## rhombohedral Cu2PtBr6 (copper platinum bromide) [R-3]
r2SCAN+rVV10 results
mean electron mass: 1.30 m_e

## triclinic C22H24N2NiO8 [P-1]
r2SCAN+rVV10 results
mean electron mass: 3.70 m_e

## monoclinic SrFePoO6 [C2]
r2SCAN+U results
mean electron mass: 2.80 m_e

## Pb2RhF8 [P-1]
r²SCAN results
mean electron mass: 13.00 m_e

## BiB3S6 [P1]
r²SCAN results
mean electron mass: 0.86 m_e

## half-Heusler VCoGe
r²SCAN results
mean electron mass: 0.50 m_e

## langbeinite-type Tl2Mg2Mo3O12
r²SCAN results
mean electron mass: 17.00 m_e

## triclinic CsPH [P1]
r2SCAN+rVV10 results
mean electron mass: 0.56 m_e

## rhombohedral Na2LiRhCl6 (sodium lithium rhodium chloride) [R3]
r²SCAN results
mean electron mass: 12.00 m_e

## CsAg2AsO4 [I-42m]
r²SCAN results
mean electron mass: 0.33 m_e

## trigonal Ba3NiTa2O9 (barium nickel tantalate) [P-3m1]
r2SCAN+U results
mean electron mass: 1.20 m_e

## monoclinic Bi4Te3Se3 [Cm]
HSE06 + spin-orbit coupling results
mean electron mass: 0.20 m_e

## Li4RuSbO6 [C2]
r²SCAN results
mean electron mass: 33.00 m_e

## hexagonal PtS2 (platinum disulfide) [P63mc]
r2SCAN+rVV10 results
mean electron mass: 0.35 m_e

## monoclinic MgFe2I8 (magnesium iron iodide) [C2/m]
r2SCAN+U+rVV10 results
mean electron mass: 4.70 m_e

## triclinic NiBr2F8 [P-1]
r2SCAN+rVV10 results
mean electron mass: 11.00 m_e